PBEsol predicts that Ag3Te6BrCl2 (space group P1) has a length of lattice vector a of 6.293 angstrom, a b of 6.676 angstrom, a c of 8.776 angstrom, a D_calc of 6.069 g/cm³, a nearest-neighbor distance averaged over all atoms of 2.749 angstrom and a minimum first-shell coordination distance d_min of Cl of 2.825 angstrom. HSE06 predicts that Ti10ON (space group P-1) (+2% uniaxial strain along [001], other dimensions held) has a density of states within about 0.4 eV of the Fermi energy of 0.475 states/eV per atom, an energy relative to the unstrained structure of 5.219 meV/atom and a σ (uniaxial, tension positive) of 5.408 GPa. r²SCAN predicts that PbSnSeTe (space group #119) (remark: doubtful: it includes the strain energy of another functional's geometry) has a heat of formation of -0.43 eV/atom. PBEsol predicts that SnPb2CaTe3S (space group #6) has a computed lowest direct band-gap energy E_dir of 0.514 eV. PBEsol gives Cr3Se4 (space group #2) (+3% biaxial strain in the (001) plane, other dimensions held) a nearest-neighbor distance averaged over all atoms of 2.506 angstrom, a minimum first-shell coordination distance d_min of Cr of 2.474 angstrom and a largest Cr–ligand distance in the first coordination shell of 2.642 angstrom. SevenNet-l3i5 (machine-learned potential) predicts that Ni4Pd4Fe (space group #12) (+2% biaxial strain in the (100) plane, other dimensions held) has an energy relative to the unstrained structure of 13.47 meV/atom and an average in-plane stress (tensile positive) of 7.869 GPa. PBEsol gives AgGeSeF (space group #129) a hole conductivity effective mass (directional harmonic mean) of 0.343 mₑ. r²SCAN predicts that PtCoMnMg (space group #111) (+2% biaxial strain in the (100) plane) has a c of 6.297 angstrom, a D_calc of 9.622 g/cm³, a nearest-neighbor distance averaged over all atoms of 2.612 angstrom, a minimum first-shell coordination distance d_min of Mn of 2.560 angstrom, a largest Mn–ligand distance in the first coordination shell of 3.304 angstrom and an out-of-plane strain normal to (100) of -2.284 %. MACE-MPA-0 (machine-learned potential) predicts that Zn2Au4ScMg (space group #160) (R3m order with 75% unlike pairs) has a V/N of 17.5 A^3/atom. PBEsol gives Sc2Se3 (scandium(III) selenide) (space group #70) (+3% uniaxial strain along [001], other dimensions held) a hole conductivity effective mass (directional harmonic mean) of 0.315 mₑ, an energy relative to the unstrained structure of 6.079 meV/atom and a σ (uniaxial, tension positive) of 2.899 GPa. PET-OMat-S (machine-learned potential) gives In2Os2LaB (space group #123) (remark: without LO-TO splitting) a highest-frequency Γ mode without LO–TO splitting of 514 cm-1. PBEsol predicts that Cu11Mn3 (space group #12) has a V/N of 11.8 A^3/atom.